Crystal; Space group; Functional; Result
ZrCo2Si4; Cmcm; PBE; volume 13.9 Å3/atom
MnNiP; P6̄2m, No. 189; r2SCAN+rVV10; "D_calc 6.87 g/cm3; E_compound − E_competing phases -63 meV atom⁻¹; crystal binding energy relative to isolated atoms 4.63 eV per atom; density of states at the Fermi energy 0.25 per eV per atom"
AuCl₂Tl; Pnma, No. 62; HSE06; calculated minimum direct band gap 3.63 eV
Ag₂Se₃Sn; Cc, No. 9; r2SCAN+rVV10; bulk elastic modulus 33 GPa